GaSb/In0.25Al0.3125Ga0.4375As0.5625Sb0.4375 interface grown on GaSb(001) | HSE06 + spin-orbit coupling | conduction band discontinuity ΔEc (positive if higher in In0.25Al0.3125Ga0.4375As0.5625Sb0.4375): -0.236 eV | valence band discontinuity ΔEv (positive if higher in GaSb): 0.281 eV | computed energy gap of GaSb: 0.589 eV | computed energy gap of In0.25Al0.3125Ga0.4375As0.5625Sb0.4375: 0.634 eV
In0.125Ga0.875Sb/AlSb on In0.125Ga0.875Sb(001) | HSE06 + spin-orbit coupling | conduction band discontinuity ΔEc (positive if higher in AlSb): 0.643 eV | valence band discontinuity ΔEv (positive if higher in In0.125Ga0.875Sb): 0.478 eV | computed energy gap of In0.125Ga0.875Sb: 0.416 eV | computed energy gap of AlSb: 1.54 eV
In0.375Ga0.625As0.3125Sb0.6875/In0.375Al0.5625Ga0.0625As0.3125Sb0.6875 on In0.625Al0.375As(001) | HSE06 + spin-orbit coupling | conduction band discontinuity ΔEc (positive if higher in In0.375Al0.5625Ga0.0625As0.3125Sb0.6875): 0.563 eV | valence band discontinuity ΔEv (positive if higher in In0.375Ga0.625As0.3125Sb0.6875): 0.205 eV | computed energy gap of In0.375Ga0.625As0.3125Sb0.6875: 0.371 eV | computed energy gap of In0.375Al0.5625Ga0.0625As0.3125Sb0.6875: 1.14 eV
BaGe0.5Hf0.5O3/Ca0.5Pb0.5Sn0.5Ti0.5O3 interface grown on Ba0.5Pb0.5Sn0.5Ti0.5O3(001) | a dielectric-dependent hybrid + spin-orbit coupling (remark: this method failed a lab check: barrier for electrons) | conduction band discontinuity ΔEc (positive if higher in Ca0.5Pb0.5Sn0.5Ti0.5O3): -1.77 eV
Ge/GaP0.625As0.375 interface grown on Ge(110) | HSE06 + spin-orbit coupling (remark: this method failed a lab check: barrier for electrons) | conduction band discontinuity ΔEc (positive if higher in GaP0.625As0.375): 0.220 eV
Ge/ZnSe0.625S0.375 interface grown on Ge(110) | HSE06 + spin-orbit coupling (remark: this method failed a lab check: barrier for electrons) | conduction band discontinuity ΔEc (positive if higher in ZnSe0.625S0.375): 0.00189 eV
Ga0.9375In0.0625N/Ga0.6875Al0.3125N interface grown on GaN(10−10) | HSE06 + spin-orbit coupling | conduction band discontinuity ΔEc (positive if higher in Ga0.6875Al0.3125N): 0.450 eV | computed energy gap of Ga0.9375In0.0625N: 2.99 eV | computed energy gap of Ga0.6875Al0.3125N: 3.69 eV
InP0.75As0.25/Al0.1875In0.8125P interface grown on InP(001) | HSE06 + spin-orbit coupling | conduction band discontinuity ΔEc (positive if higher in Al0.1875In0.8125P): 0.366 eV | valence band discontinuity ΔEv (positive if higher in InP0.75As0.25): 0.216 eV | computed energy gap of InP0.75As0.25: 1.09 eV | computed energy gap of Al0.1875In0.8125P: 1.68 eV
GaAs/In0.25Al0.0625Ga0.6875As0.6875P0.3125 interface grown on GaAs(001) | HSE06 + spin-orbit coupling | conduction band discontinuity ΔEc (positive if higher in In0.25Al0.0625Ga0.6875As0.6875P0.3125): 0.00569 eV | valence band discontinuity ΔEv (positive if higher in GaAs): 0.0960 eV | computed energy gap of GaAs: 1.30 eV | computed energy gap of In0.25Al0.0625Ga0.6875As0.6875P0.3125: 1.41 eV
GaSb0.25As0.75/AlSb0.4375As0.5625 interface grown on In0.8125Ga0.1875P(001) | HSE06 + spin-orbit coupling | conduction band discontinuity ΔEc (positive if higher in AlSb0.4375As0.5625): 0.371 eV | valence band discontinuity ΔEv (positive if higher in GaSb0.25As0.75): 0.303 eV | computed energy gap of GaSb0.25As0.75: 0.789 eV | computed energy gap of AlSb0.4375As0.5625: 1.46 eV
Al0.6875In0.3125P/Al0.0625Ga0.9375As0.1875P0.8125 interface grown on GaAs(001) | HSE06 + spin-orbit coupling | conduction band discontinuity ΔEc (positive if higher in Al0.0625Ga0.9375As0.1875P0.8125): 0.102 eV | valence band discontinuity ΔEv (positive if higher in Al0.6875In0.3125P): -0.533 eV | computed energy gap of Al0.6875In0.3125P: 2.09 eV | computed energy gap of Al0.0625Ga0.9375As0.1875P0.8125: 1.66 eV
InAs/In0.625Ga0.375As0.5625Sb0.4375 interface grown on In0.6875Ga0.3125As(001) | HSE06 + spin-orbit coupling | conduction band discontinuity ΔEc (positive if higher in In0.625Ga0.375As0.5625Sb0.4375): 0.331 eV | valence band discontinuity ΔEv (positive if higher in InAs): -0.391 eV | computed energy gap of InAs: 0.318 eV | computed energy gap of In0.625Ga0.375As0.5625Sb0.4375: 0.258 eV